Computed values

A sheet of ZnGa2P2I2 was studied in optB88-vdW, where its conduction band minimum below the vacuum level equals 3.86 eV.